DFT results

We ran PBEsol on ordered Ge1.5Sn0.5O3 in R-3 and found that its formation energy is -1.29 eV per atom.
When Nb3VP4 in P3m1 is calculated with HSE06, the formation energy is -0.86 eV per atom.
We ran r2SCAN on barium aluminum germanide (BaAl2Ge2) in I4/mmm (remark: doubtful: it relaxed to a cell whose proportions differ from the given one's by over 8%) and found that its formation energy is -0.47 eV per atom.
When ordered IrGa0.75Al0.25 in P4/mmm is calculated with HSE06, the formation energy is -0.72 eV per atom.
When lutetium aluminum gallium nitride (LuAl2Ga2N5) in R3m is calculated with SevenNet-l3i5 (machine-learned potential), the formation energy is -1.01 eV per atom.
We ran r2SCAN+rVV10 on GeP in R3m and found that its formation energy is -0.01 eV per atom. Measurements on GeP (C2/m) find a formation enthalpy of -21 kJ/mol (298.15 K).
When strontium gallium phosphide (SrGaP) in P4/nmm is calculated with LDA (remark: doubtful: it includes the strain energy of another functional's geometry), the formation energy is -0.69 eV per atom.
When ordered Hf0.5Zr0.5TaGe in I4mm is calculated with r2SCAN-L, the formation energy is -0.59 eV per atom.